First-principles data

1. orthorhombic MnPd₂ (space group Pnma), (012)-oriented surface: r²SCAN work function 4.4 eV